Relaxed structures from a DFT study of Al(CH3CH(CH2)CH3)3Cl adsorbed on Al-terminated Ni2Al3(10-11)

They can include metastable forms and reference structures, such as a clean host or a free molecule. Learned potentials proposed many of the starting structures, and made any amorphous part.

A slab (Al97C12ClH27Ni48), relaxed in rev-vdW-DF2 with the first 80 atoms held:
185
Lattice="14.4624 0 0 -5.5086 13.3723 0 0 0 30" pbc="T T F"
Al 3.022 0.398 6
Al 11.372 2.069 6
Al 5.26 3.741 6
Al -0.852 5.412 6
Al 7.498 7.084 6
Al 1.386 8.755 6
Al 9.737 10.427 6
Al 3.625 12.099 6
Al 5.679 1.039 6.107
Al 8.526 1.554 6.054
Al -0.432 2.711 6.107
Al 2.414 3.226 6.054
Al 7.918 4.382 6.107
Al 10.764 4.897 6.054
Al 1.806 6.054 6.107
Al 4.652 6.569 6.054
Al 10.156 7.725 6.107
Al -1.46 8.24 6.054
Al 4.044 9.397 6.107
Al 6.891 9.912 6.054
Al -2.068 11.068 6.107
Al 0.779 11.583 6.054
Al 6.283 12.74 6.107
Al -5.333 13.255 6.054
Ni 1.365 1.507 7.418
Ni 9.716 3.178 7.418
Ni 3.604 4.85 7.418
Ni -2.508 6.521 7.418
Ni 5.842 8.193 7.418
Ni -0.27 9.864 7.418
Ni 8.081 11.536 7.418
Ni 1.969 13.207 7.418
Ni 10.133 0.478 7.528
Ni 4.022 2.149 7.528
Ni 12.372 3.821 7.528
Ni 6.26 5.492 7.528
Ni 0.148 7.164 7.528
Ni 8.498 8.835 7.528
Ni 2.386 10.507 7.528
Ni -3.725 12.178 7.528
Al 5.819 0.945 8.839
Al -0.292 2.617 8.839
Al 8.058 4.288 8.839
Al 1.946 5.96 8.839
Al 10.296 7.631 8.839
Al 4.184 9.303 8.839
Al -1.928 10.974 8.839
Al 6.423 12.646 8.839
Al 2.973 0.43 8.892
Al 8.477 1.587 8.946
Al 11.324 2.102 8.892
Al 2.365 3.258 8.946
Al 5.212 3.773 8.892
Al 10.716 4.929 8.946
Al -0.9 5.445 8.892
Al 4.604 6.601 8.946
Al 7.45 7.116 8.892
Al -1.508 8.273 8.946
Al 1.338 8.788 8.892
Al 6.843 9.944 8.946
Al 9.689 10.459 8.892
Al 0.73 11.616 8.946
Al 3.577 12.131 8.892
Al -5.381 13.287 8.946
Ni 10.275 0.383 10.257
Ni 4.163 2.054 10.257
Ni 12.514 3.726 10.257
Ni 6.402 5.397 10.257
Ni 0.29 7.069 10.257
Ni 8.64 8.74 10.257
Ni 2.529 10.412 10.257
Ni -3.583 12.083 10.257
Ni 12.932 1.025 10.366
Ni 6.82 2.696 10.366
Ni 0.708 4.368 10.366
Ni 9.058 6.04 10.366
Ni 2.946 7.711 10.366
Ni -3.166 9.383 10.366
Ni 5.185 11.054 10.366
Ni -0.927 12.726 10.366
Al 4.734 6.511 11.641
Al -5.257 13.202 11.647
Al 5.793 0.961 11.725
Al 8.607 1.497 11.653
Al -0.314 2.629 11.709
Al 2.499 3.17 11.652
Al 8.033 4.308 11.725
Al 10.846 4.851 11.651
Al 1.906 5.987 11.729
Al 10.271 7.647 11.725
Al -1.363 8.175 11.699
Al 1.289 8.826 11.732
Al 4.16 9.318 11.708
Al 6.975 9.858 11.651
Al -1.933 10.98 11.691
Al 0.864 11.524 11.672
Al 6.394 12.669 11.721
Al 2.93 0.452 11.775
Al 11.29 2.128 11.785
Al 5.179 3.794 11.778
Al -0.946 5.466 11.775
Al 7.414 7.144 11.778
Al 9.652 10.489 11.776
Al 3.54 12.157 11.779
Ni 13.11 0.911 13.221
Ni 6.999 2.578 13.204
Ni 0.88 4.26 13.188
Ni 9.237 5.918 13.217
Ni 3.128 7.583 13.19
Ni -3.01 9.274 13.189
Ni 5.35 10.939 13.19
Ni -0.748 12.615 13.215
Ni 1.27 1.575 13.286
Ni 9.64 3.241 13.296
Ni 3.532 4.897 13.274
Ni -2.566 6.625 13.329
Ni 5.747 8.253 13.287
Ni -0.378 9.915 13.285
Ni 7.987 11.594 13.277
Ni 1.871 13.237 13.306
Al 8.78 1.371 14.436
Al 11.1 4.718 14.418
Al 4.92 6.387 14.432
Al 1.337 8.674 14.383
Al 3.913 9.457 14.45
Al -2.206 11.157 14.405
Al -5.046 13.062 14.426
Al 3.05 0.432 14.479
Al 5.639 1.078 14.497
Al 11.377 2.045 14.502
Al -0.545 2.823 14.451
Al 2.645 3.077 14.456
Al 5.271 3.714 14.493
Al 7.847 4.428 14.488
Al -0.765 5.533 14.469
Al 1.804 6.063 14.514
Al 7.514 7.085 14.488
Al 10.088 7.761 14.489
Al 7.113 9.754 14.45
Al 9.713 10.39 14.487
Al 0.995 11.385 14.529
Al 3.628 12.075 14.486
Al 6.206 12.778 14.482
Al -1.344 8.221 14.69
H -0.292 11.171 16.349
H 6.113 0.114 16.672
H 1.516 11.105 16.683
H 3.823 7.052 17.011
Cl -1.633 8.619 16.973
H 1.429 7.777 17.137
C 0.512 11.363 17.097
H 3.232 9.48 17.221
H -1.711 12.935 17.487
C 0.468 12.816 17.569
C 4.057 7.629 17.924
H 5.106 7.966 17.859
H 2.599 12.898 18.046
C 1.619 8.332 18.08
C 3.083 8.801 18.091
C -0.885 13.192 18.172
Al 0.185 9.707 18.285
H 4.572 0.902 18.368
C 1.629 13.143 18.508
H 7.145 0.84 18.77
H 3.974 6.933 18.775
H 1.483 7.571 18.874
H -1.058 12.662 19.119
H 4.468 9.962 19.327
C 3.429 9.597 19.352
H 1.544 12.568 19.445
H 2.772 10.473 19.474
H -0.952 7.224 19.717
H -1.817 10.417 19.654
H -2.572 7.909 19.969
C -0.815 10.065 19.969
H 3.314 8.97 20.251
H -0.343 10.947 20.446
C -1.613 7.694 20.465
H 1.068 8.216 21.026
C -0.982 8.966 21.037
H -1.798 6.952 21.257
C 0.343 8.646 21.733
H -1.671 9.348 21.816
H 0.796 9.553 22.165
H 0.199 7.919 22.547

A slab (Al97C12ClH27Ni48), relaxed in rev-vdW-DF2 with the first 80 atoms held:
185
Lattice="14.4624 0 0 -5.5086 13.3723 0 0 0 30" pbc="T T F"
Al 3.022 0.398 6
Al 11.372 2.069 6
Al 5.26 3.741 6
Al -0.852 5.412 6
Al 7.498 7.084 6
Al 1.386 8.755 6
Al 9.737 10.427 6
Al 3.625 12.099 6
Al 5.679 1.039 6.107
Al 8.526 1.554 6.054
Al -0.432 2.711 6.107
Al 2.414 3.226 6.054
Al 7.918 4.382 6.107
Al 10.764 4.897 6.054
Al 1.806 6.054 6.107
Al 4.652 6.569 6.054
Al 10.156 7.725 6.107
Al -1.46 8.24 6.054
Al 4.044 9.397 6.107
Al 6.891 9.912 6.054
Al -2.068 11.068 6.107
Al 0.779 11.583 6.054
Al 6.283 12.74 6.107
Al -5.333 13.255 6.054
Ni 1.365 1.507 7.418
Ni 9.716 3.178 7.418
Ni 3.604 4.85 7.418
Ni -2.508 6.521 7.418
Ni 5.842 8.193 7.418
Ni -0.27 9.864 7.418
Ni 8.081 11.536 7.418
Ni 1.969 13.207 7.418
Ni 10.133 0.478 7.528
Ni 4.022 2.149 7.528
Ni 12.372 3.821 7.528
Ni 6.26 5.492 7.528
Ni 0.148 7.164 7.528
Ni 8.498 8.835 7.528
Ni 2.386 10.507 7.528
Ni -3.725 12.178 7.528
Al 5.819 0.945 8.839
Al -0.292 2.617 8.839
Al 8.058 4.288 8.839
Al 1.946 5.96 8.839
Al 10.296 7.631 8.839
Al 4.184 9.303 8.839
Al -1.928 10.974 8.839
Al 6.423 12.646 8.839
Al 2.973 0.43 8.892
Al 8.477 1.587 8.946
Al 11.324 2.102 8.892
Al 2.365 3.258 8.946
Al 5.212 3.773 8.892
Al 10.716 4.929 8.946
Al -0.9 5.445 8.892
Al 4.604 6.601 8.946
Al 7.45 7.116 8.892
Al -1.508 8.273 8.946
Al 1.338 8.788 8.892
Al 6.843 9.944 8.946
Al 9.689 10.459 8.892
Al 0.73 11.616 8.946
Al 3.577 12.131 8.892
Al -5.381 13.287 8.946
Ni 10.275 0.383 10.257
Ni 4.163 2.054 10.257
Ni 12.514 3.726 10.257
Ni 6.402 5.397 10.257
Ni 0.29 7.069 10.257
Ni 8.64 8.74 10.257
Ni 2.529 10.412 10.257
Ni -3.583 12.083 10.257
Ni 12.932 1.025 10.366
Ni 6.82 2.696 10.366
Ni 0.708 4.368 10.366
Ni 9.058 6.04 10.366
Ni 2.946 7.711 10.366
Ni -3.166 9.383 10.366
Ni 5.185 11.054 10.366
Ni -0.927 12.726 10.366
Al 4.734 6.511 11.642
Al -5.257 13.201 11.647
Al 5.793 0.961 11.725
Al 8.607 1.496 11.653
Al -0.314 2.629 11.709
Al 2.499 3.17 11.652
Al 8.033 4.308 11.725
Al 10.845 4.851 11.651
Al 1.906 5.987 11.73
Al 10.27 7.647 11.725
Al -1.363 8.175 11.699
Al 1.288 8.826 11.732
Al 4.161 9.317 11.707
Al 6.975 9.858 11.651
Al -1.933 10.979 11.691
Al 0.864 11.524 11.672
Al 6.393 12.669 11.721
Al 2.929 0.452 11.774
Al 11.29 2.128 11.784
Al 5.179 3.794 11.778
Al -0.946 5.466 11.775
Al 7.414 7.144 11.778
Al 9.652 10.489 11.777
Al 3.54 12.157 11.78
Ni 13.11 0.911 13.221
Ni 6.998 2.578 13.204
Ni 0.88 4.26 13.188
Ni 9.237 5.917 13.217
Ni 3.127 7.583 13.19
Ni -3.01 9.273 13.189
Ni 5.35 10.939 13.191
Ni -0.749 12.615 13.215
Ni 1.269 1.575 13.286
Ni 9.639 3.241 13.296
Ni 3.532 4.897 13.274
Ni -2.567 6.625 13.328
Ni 5.747 8.253 13.286
Ni -0.379 9.915 13.285
Ni 7.987 11.594 13.277
Ni 1.871 13.237 13.306
Al 8.778 1.372 14.437
Al 11.101 4.717 14.417
Al 4.921 6.387 14.431
Al 1.334 8.673 14.382
Al 3.91 9.459 14.446
Al -2.207 11.158 14.404
Al -5.046 13.061 14.426
Al 3.05 0.434 14.476
Al 5.639 1.077 14.498
Al 11.376 2.044 14.502
Al -0.546 2.824 14.45
Al 2.644 3.078 14.456
Al 5.27 3.713 14.493
Al 7.845 4.428 14.488
Al -0.765 5.534 14.469
Al 1.804 6.062 14.514
Al 7.514 7.086 14.488
Al 10.088 7.761 14.489
Al 7.113 9.754 14.451
Al 9.712 10.39 14.488
Al 0.997 11.384 14.528
Al 3.629 12.078 14.487
Al 6.207 12.777 14.483
Al -1.346 8.221 14.691
H -0.295 11.161 16.34
H 6.052 0.123 16.675
H 1.509 11.136 16.695
H 3.813 7.036 17.014
Cl -1.639 8.615 16.975
H 1.417 7.765 17.142
C 0.495 11.37 17.098
H 3.217 9.467 17.165
H -1.771 12.887 17.453
C 0.409 12.821 17.57
H 5.104 7.975 17.822
C 4.057 7.638 17.909
C 1.618 8.338 18.072
C 3.08 8.811 18.055
H 2.529 12.957 18.079
C -0.962 13.165 18.151
H 4.465 0.874 18.346
Al 0.18 9.709 18.281
C 1.546 13.175 18.528
H 7.03 0.871 18.792
H 3.985 6.964 18.779
H 1.496 7.591 18.882
H -1.137 12.631 19.096
H 4.476 10.01 19.242
C 3.439 9.643 19.289
H 2.78 10.521 19.393
H 1.463 12.595 19.461
H -0.887 7.211 19.726
H -1.828 10.381 19.661
H -2.522 7.857 19.988
C -0.816 10.054 19.971
H 3.335 9.042 20.207
H -0.362 10.948 20.441
C -1.554 7.666 20.478
H 1.118 8.256 21.022
C -0.95 8.954 21.043
H -1.716 6.921 21.273
C 0.386 8.669 21.733
H -1.644 9.322 21.824
H 0.818 9.588 22.161
H 0.265 7.94 22.549

A slab (Al97C12ClH27Ni48), relaxed in rev-vdW-DF2 with the first 80 atoms held:
185
Lattice="14.4624 0 0 -5.5086 13.3723 0 0 0 30" pbc="T T F"
Al 3.022 0.398 6
Al 11.372 2.069 6
Al 5.26 3.741 6
Al -0.852 5.412 6
Al 7.498 7.084 6
Al 1.386 8.755 6
Al 9.737 10.427 6
Al 3.625 12.099 6
Al 5.679 1.039 6.107
Al 8.526 1.554 6.054
Al -0.432 2.711 6.107
Al 2.414 3.226 6.054
Al 7.918 4.382 6.107
Al 10.764 4.897 6.054
Al 1.806 6.054 6.107
Al 4.652 6.569 6.054
Al 10.156 7.725 6.107
Al -1.46 8.24 6.054
Al 4.044 9.397 6.107
Al 6.891 9.912 6.054
Al -2.068 11.068 6.107
Al 0.779 11.583 6.054
Al 6.283 12.74 6.107
Al -5.333 13.255 6.054
Ni 1.365 1.507 7.418
Ni 9.716 3.178 7.418
Ni 3.604 4.85 7.418
Ni -2.508 6.521 7.418
Ni 5.842 8.193 7.418
Ni -0.27 9.864 7.418
Ni 8.081 11.536 7.418
Ni 1.969 13.207 7.418
Ni 10.133 0.478 7.528
Ni 4.022 2.149 7.528
Ni 12.372 3.821 7.528
Ni 6.26 5.492 7.528
Ni 0.148 7.164 7.528
Ni 8.498 8.835 7.528
Ni 2.386 10.507 7.528
Ni -3.725 12.178 7.528
Al 5.819 0.945 8.839
Al -0.292 2.617 8.839
Al 8.058 4.288 8.839
Al 1.946 5.96 8.839
Al 10.296 7.631 8.839
Al 4.184 9.303 8.839
Al -1.928 10.974 8.839
Al 6.423 12.646 8.839
Al 2.973 0.43 8.892
Al 8.477 1.587 8.946
Al 11.324 2.102 8.892
Al 2.365 3.258 8.946
Al 5.212 3.773 8.892
Al 10.716 4.929 8.946
Al -0.9 5.445 8.892
Al 4.604 6.601 8.946
Al 7.45 7.116 8.892
Al -1.508 8.273 8.946
Al 1.338 8.788 8.892
Al 6.843 9.944 8.946
Al 9.689 10.459 8.892
Al 0.73 11.616 8.946
Al 3.577 12.131 8.892
Al -5.381 13.287 8.946
Ni 10.275 0.383 10.257
Ni 4.163 2.054 10.257
Ni 12.514 3.726 10.257
Ni 6.402 5.397 10.257
Ni 0.29 7.069 10.257
Ni 8.64 8.74 10.257
Ni 2.529 10.412 10.257
Ni -3.583 12.083 10.257
Ni 12.932 1.025 10.366
Ni 6.82 2.696 10.366
Ni 0.708 4.368 10.366
Ni 9.058 6.04 10.366
Ni 2.946 7.711 10.366
Ni -3.166 9.383 10.366
Ni 5.185 11.054 10.366
Ni -0.927 12.726 10.366
Al 2.499 3.171 11.647
Al 4.727 6.515 11.639
Al -1.387 8.178 11.65
Al 0.857 11.525 11.648
Al -5.251 13.21 11.641
Al 5.787 0.963 11.723
Al 8.608 1.503 11.651
Al -0.325 2.639 11.724
Al 8.044 4.309 11.718
Al 10.853 4.847 11.675
Al 1.919 5.98 11.72
Al 10.256 7.656 11.749
Al 4.154 9.322 11.719
Al 6.971 9.854 11.654
Al 9.645 10.499 11.744
Al -1.961 10.988 11.728
Al 6.388 12.67 11.718
Al 2.938 0.452 11.779
Al 11.277 2.132 11.754
Al 5.18 3.8 11.783
Al -0.935 5.472 11.771
Al 7.4 7.136 11.756
Al 1.3 8.808 11.78
Al 3.539 12.156 11.777
Ni 13.11 0.905 13.198
Ni 6.986 2.581 13.196
Ni 0.888 4.248 13.189
Ni 3.131 7.589 13.216
Ni -2.997 9.247 13.23
Ni 5.36 10.942 13.207
Ni -0.753 12.6 13.213
Ni 1.283 1.561 13.283
Ni 9.636 3.247 13.293
Ni 3.521 4.905 13.284
Ni 9.257 5.938 13.258
Ni -2.594 6.553 13.289
Ni 5.756 8.257 13.266
Ni -0.351 9.915 13.286
Ni 7.99 11.602 13.25
Ni 1.887 13.265 13.282
Al 8.776 1.398 14.438
Al 11.389 2.055 14.442
Al 2.661 3.055 14.442
Al 7.804 4.458 14.45
Al 4.967 6.372 14.408
Al 7.548 7.138 14.438
Al -1.183 8.041 14.427
Al 9.722 10.4 14.422
Al 1.053 11.401 14.434
Al -5.069 13.067 14.429
Al 3.039 0.383 14.491
Al 5.62 1.073 14.492
Al -0.495 2.751 14.491
Al 5.259 3.707 14.501
Al 10.999 4.725 14.548
Al -0.839 5.376 14.47
Al 1.736 6.092 14.482
Al 1.41 8.74 14.494
Al 3.986 9.444 14.484
Al 7.14 9.759 14.456
Al -2.148 11.101 14.488
Al 3.653 12.105 14.491
Al 6.231 12.78 14.491
Al 10.195 7.726 14.623
H 9.858 4.77 16.366
H 11.106 2.596 16.735
H 11.611 5.141 16.814
Cl 10.553 7.92 16.932
H 7.416 7.709 17.013
C 10.656 4.684 17.147
H 5.338 6.319 17.262
H 8.71 2.756 17.453
C 10.835 3.245 17.613
H 7.575 5.298 17.594
H 5.04 8.037 17.674
C 5.589 7.126 17.974
C 7.102 7.361 18.026
H 12.935 3.492 18.14
C 9.537 2.668 18.179
C 7.875 6.069 18.335
H 9.654 1.603 18.435
Al 9.872 6.11 18.382
C 12.002 3.119 18.593
H 6.879 9.411 18.753
H 12.159 2.069 18.882
H 5.211 6.814 18.962
C 7.431 8.49 19.004
H 8.505 8.731 19.003
H 9.229 3.204 19.093
H 7.519 5.673 19.309
H 11.816 3.702 19.508
H -2.445 6.38 19.678
C 10.966 6.564 19.974
H 7.153 8.203 20.032
H 10.91 7.654 20.165
H 10.539 4.744 21.089
C 10.672 5.825 21.296
H 8.512 6.209 21.274
H -1.695 5.552 21.853
C 9.378 6.33 21.94
H 9.465 7.404 22.177
C 11.837 5.955 22.282
H -2.449 7.016 22.524
H 9.162 5.795 22.878
H 11.635 5.421 23.224

A slab (Al97C12ClH27Ni48), relaxed in rev-vdW-DF2 with the first 80 atoms held:
185
Lattice="14.4624 0 0 -5.5086 13.3723 0 0 0 30" pbc="T T F"
Al 3.022 0.398 6
Al 11.372 2.069 6
Al 5.26 3.741 6
Al -0.852 5.412 6
Al 7.498 7.084 6
Al 1.386 8.755 6
Al 9.737 10.427 6
Al 3.625 12.099 6
Al 5.679 1.039 6.107
Al 8.526 1.554 6.054
Al -0.432 2.711 6.107
Al 2.414 3.226 6.054
Al 7.918 4.382 6.107
Al 10.764 4.897 6.054
Al 1.806 6.054 6.107
Al 4.652 6.569 6.054
Al 10.156 7.725 6.107
Al -1.46 8.24 6.054
Al 4.044 9.397 6.107
Al 6.891 9.912 6.054
Al -2.068 11.068 6.107
Al 0.779 11.583 6.054
Al 6.283 12.74 6.107
Al -5.333 13.255 6.054
Ni 1.365 1.507 7.418
Ni 9.716 3.178 7.418
Ni 3.604 4.85 7.418
Ni -2.508 6.521 7.418
Ni 5.842 8.193 7.418
Ni -0.27 9.864 7.418
Ni 8.081 11.536 7.418
Ni 1.969 13.207 7.418
Ni 10.133 0.478 7.528
Ni 4.022 2.149 7.528
Ni 12.372 3.821 7.528
Ni 6.26 5.492 7.528
Ni 0.148 7.164 7.528
Ni 8.498 8.835 7.528
Ni 2.386 10.507 7.528
Ni -3.725 12.178 7.528
Al 5.819 0.945 8.839
Al -0.292 2.617 8.839
Al 8.058 4.288 8.839
Al 1.946 5.96 8.839
Al 10.296 7.631 8.839
Al 4.184 9.303 8.839
Al -1.928 10.974 8.839
Al 6.423 12.646 8.839
Al 2.973 0.43 8.892
Al 8.477 1.587 8.946
Al 11.324 2.102 8.892
Al 2.365 3.258 8.946
Al 5.212 3.773 8.892
Al 10.716 4.929 8.946
Al -0.9 5.445 8.892
Al 4.604 6.601 8.946
Al 7.45 7.116 8.892
Al -1.508 8.273 8.946
Al 1.338 8.788 8.892
Al 6.843 9.944 8.946
Al 9.689 10.459 8.892
Al 0.73 11.616 8.946
Al 3.577 12.131 8.892
Al -5.381 13.287 8.946
Ni 10.275 0.383 10.257
Ni 4.163 2.054 10.257
Ni 12.514 3.726 10.257
Ni 6.402 5.397 10.257
Ni 0.29 7.069 10.257
Ni 8.64 8.74 10.257
Ni 2.529 10.412 10.257
Ni -3.583 12.083 10.257
Ni 12.932 1.025 10.366
Ni 6.82 2.696 10.366
Ni 0.708 4.368 10.366
Ni 9.058 6.04 10.366
Ni 2.946 7.711 10.366
Ni -3.166 9.383 10.366
Ni 5.185 11.054 10.366
Ni -0.927 12.726 10.366
Al 8.61 1.498 11.648
Al 10.844 4.845 11.649
Al -1.379 8.185 11.648
Al 6.973 9.857 11.648
Al 0.864 11.527 11.647
Al 2.916 0.461 11.733
Al 5.785 0.969 11.723
Al -0.308 2.627 11.704
Al 2.51 3.163 11.698
Al 8.037 4.304 11.711
Al 1.925 5.975 11.718
Al 4.728 6.51 11.651
Al 10.267 7.649 11.718
Al 4.155 9.322 11.728
Al -1.955 10.992 11.713
Al 6.403 12.659 11.712
Al -5.246 13.197 11.67
Al 11.288 2.13 11.78
Al 5.177 3.807 11.774
Al -0.941 5.469 11.776
Al 7.414 7.137 11.783
Al 1.3 8.809 11.777
Al 9.651 10.483 11.782
Al 3.545 12.154 11.778
Ni 13.101 0.909 13.205
Ni 6.994 2.576 13.188
Ni 0.869 4.263 13.193
Ni 9.228 5.921 13.215
Ni 3.126 7.594 13.211
Ni -2.993 9.271 13.197
Ni 5.366 10.931 13.211
Ni -0.749 12.612 13.194
Ni 1.278 1.585 13.305
Ni 9.621 3.239 13.284
Ni 3.49 4.872 13.315
Ni -2.6 6.587 13.279
Ni 5.758 8.236 13.292
Ni -0.357 9.925 13.282
Ni 8.009 11.613 13.298
Ni 1.893 13.256 13.278
Al 3.061 0.456 14.392
Al 8.777 1.38 14.444
Al -0.539 2.784 14.441
Al 11.031 4.721 14.434
Al 4.93 6.339 14.424
Al -1.209 8.08 14.443
Al 7.177 9.731 14.422
Al 1.025 11.418 14.446
Al 5.656 1.055 14.498
Al 11.37 2.056 14.49
Al 5.2 3.637 14.467
Al 7.79 4.432 14.459
Al -0.839 5.428 14.485
Al 1.734 6.113 14.472
Al 7.513 7.072 14.502
Al 10.077 7.79 14.475
Al 1.405 8.757 14.488
Al 3.991 9.432 14.498
Al 9.77 10.451 14.493
Al -2.147 11.141 14.466
Al 3.637 12.075 14.492
Al 6.206 12.787 14.463
Al -5.091 13.127 14.52
Al 2.507 3.133 14.674
H 0 0.949 16.596
H 3.67 0.077 16.769
Cl 2.071 3.385 16.945
H 6.87 12.398 16.924
H -4.623 12.787 16.966
H -0.152 11.624 17.187
C 0.42 0.321 17.416
H 8.029 11.237 17.624
H 4.54 1.256 17.744
H 12.342 1.457 17.743
C 3.748 0.484 17.806
H -2.644 11.22 17.841
C 7.4 12.111 17.857
H 0.806 12.838 18.075
Al 1.983 1.32 18.242
C 0.017 12.077 18.184
C 8.232 13.289 18.369
H 6.629 11.806 18.582
C 12.841 1.118 18.669
C -1.288 12.696 18.7
H 0.393 11.281 18.847
C -2.367 11.616 18.835
H 13.416 1.966 19.069
H 4.103 3.227 19.248
H -3.286 12.008 19.303
H 8.688 12.961 19.325
H 12.057 0.862 19.398
H -2.019 10.769 19.447
H -1.087 13.102 19.71
H 1.024 2.935 20.003
C 1.678 2.042 20.068
H 3.126 4.427 20.12
C 3.74 3.519 20.245
H 1.077 1.295 20.625
C 2.919 2.407 20.905
H 4.615 3.787 20.857
H 3.567 1.511 20.976
C 2.536 2.81 22.333
H 1.897 3.708 22.317
H 1.972 2.009 22.834
H 3.424 3.038 22.945
